Calculated properties

GdSc2B6 (No. 191)
functional: r²SCAN
theoretical E_gap: 0.00 eV

calcium pentafluoroaluminate (CaAlF5) (No. 14)
functional: r²SCAN
r2SCAN electronic dielectric constant: 1.97

Li2P2S6 (No. 12)
functional: DD-RSH-CAM
theoretical E_gap: 3.69 eV

Fe6RuBe2 (R-3)
functional: r²SCAN
formation enthalpy: 0.02 eV atom⁻¹

Cu2MgO4 (No. 10)
functional: r²SCAN
remark: the magnetic order is undecided
highest magnetic moment on any atom: 0.99 μ_B
saturation magnetization: 0.00 T
absolute DOS spin polarization at E_F: 0.0 %
energy advantage of parallel spin alignment over the best alternative arrangement: -1 meV per magnetic atom

InSnS2 (No. 166)
functional: r²SCAN
magnetization M: 0.00 μB per atom

KLiPdS2 (No. 12)
functional: r²SCAN+rVV10
V/N: 20.6 A^3/atom

spinel MgRh2O4
functional: r²SCAN
theoretical E_gap: 1.59 eV

KGaSiO4 (No. 173)
functional: PBE
formation enthalpy: -2.32 eV atom⁻¹

YNi4Al8 (No. 139)
functional: PBE
volumetric mass density: 4.75 g/cm3
decomposition energy ΔE_d (compound minus competing phases): 3 meV per atom
cohesive energy E_c: 4.49 eV atom⁻¹
D(E_F): 0.36 per eV per atom

NbAu2 (No. 191)
functional: PBE
compression modulus: 180 GPa

Ag3W3F22 (No. 83)
functional: r²SCAN+U
remark: the magnetic order is undecided
magnetization M: 0.00 μB per atom

CrP2O7 (P21)
functional: r²SCAN+rVV10
decomposition energy ΔE_d (compound minus competing phases): 7 meV per atom

SrRu2P2 (No. 139)
functional: r²SCAN
V/N: 18.4 A^3/atom

Cs5Co2O6(O2) (No. 12)
functional: r²SCAN+U
formation enthalpy: -1.26 eV atom⁻¹

CoZr4N4 (No. 63)
functional: r²SCAN
volumetric mass density: 7.21 g/cm3
cohesive energy E_c: 6.80 eV atom⁻¹
D(E_F): 0.34 per eV per atom

TmCo3B2 (P6/mmm)
functional: r²SCAN
remark: 4f moments left out
E_AFM − E_FM at the same geometry: -8.8 meV per magnetic atom
change in the magnetic energy difference (antiparallel minus parallel) per 1% volume increase: -0.43 meV per magnetic atom
local moment size ratio m_FM/m_AFM: 0.78
(V_↑↑ − V_↑↓)/V_↑↓: -0.15 %

potassium lanthanum hexacyanoferrate(II) (KLaFe(CN)6) (No. 163)
functional: r²SCAN
magnetization M: 0.00 μB per atom

MnH3P2O8 (P-1)
functional: r²SCAN+U+rVV10
remark: the magnetic order is undecided
magnetization M: 0.29 μB per atom

GeTa4O12 (I-4)
functional: PET-MAD, Reuss's bound at 300 K (on a structure that the potential relaxed and DFT didn't)
Reuss bulk modulus at room temperature from a machine-learning interatomic potential: 138 GPa

Mn2Rh3Ge (No. 164)
functional: r²SCAN+rVV10
formation enthalpy: -0.58 eV atom⁻¹

NbAlB4 (No. 191)
functional: r²SCAN
modulus of elasticity in shear: 185 GPa
Young's modulus of elasticity: 441 GPa

RbFe2F7 (No. 26)
functional: r²SCAN+U
highest magnetic moment on any atom: 4.03 μ_B
saturation magnetization: 0.00 T
energy advantage of parallel spin alignment over the best alternative arrangement: -109 meV per magnetic atom

LiCuSe (P4/nmm)
functional: r²SCANh
theoretical lowest direct bandgap: 1.82 eV
volumetric mass density: 5.23 g/cm3